Computed values

Sc4C3 in No. 220, -2.4% biaxial strain in the (110) plane, other dimensions held by hybrid DFT (HSE06) → mean nearest-neighbor separation 2.224 Å, distance from scandium to the closest atom in its first coordination shell 2.222 Å, longest Sc bond length in the first coordination shell 2.245 Å
Ba2ZnF6 in No. 139, -3% biaxial strain in the (110) plane, other dimensions held by hybrid DFT (HSE06) → mean nearest-neighbor separation 2.241 Å, distance from zinc to the closest atom in its first coordination shell 1.941 Å, longest Zn bond length in the first coordination shell 2.038 Å
Mg6Co4ZnCdSi4 in No. 8, on the lattice of Mg6Ir4ZnCdSi4 by DFT (r2SCAN) → mean nearest-neighbor separation 2.563 Å, ⟨d⟩ from the Co site to its 3 NNs 2.400 Å
TiTa4Fe5 in No. 123, +2.4% biaxial strain in the (001) plane, other dimensions held by DFT (PBEsol) → mean nearest-neighbor separation 2.643 Å, distance from iron to the closest atom in its first coordination shell 2.629 Å, longest Fe bond length in the first coordination shell 3.077 Å
TiMoCo3Pt3 in P-4m2, on the lattice of TiMoCo3Al3 by DFT (PBEsol) → mean nearest-neighbor separation 2.515 Å, ⟨d⟩ from the Pt site to its 12 NNs 2.636 Å
PbSnSe2 in No. 11, on the lattice of PbSnS2 by r2SCAN+rVV10 → mean nearest-neighbor separation 2.763 Å, mean distance between the Se site and its first-shell neighbors 2.874 Å
Nb12InAl3 in No. 47, +1.5% uniaxial strain along [010], other dimensions held by DFT (r2SCAN) → mean nearest-neighbor separation 2.622 Å, distance from niobium to the closest atom in its first coordination shell 2.486 Å, longest Nb bond length in the first coordination shell 3.270 Å
Ag8In3 in C2/m, +3.6% shear strain between [100] and [010] by DFT (r2SCAN) → mean nearest-neighbor separation 2.885 Å, distance from silver to the closest atom in its first coordination shell 2.875 Å, longest Ag bond length in the first coordination shell 3.045 Å